Compound, Symmetry, Case, Method, Remark, net spin moment [μB/atom]
monoclinic NiPS₃ (nickel phosphorus trisulfide), C2/m, "(001) plane strained biaxially by +1%, remaining dimensions unchanged", r2SCAN+rVV10, -, 0.00
cubic Co₃O₄ (tricobalt tetroxide), Fd3̄m, -, DFT-PBE, not the ground state, 0.43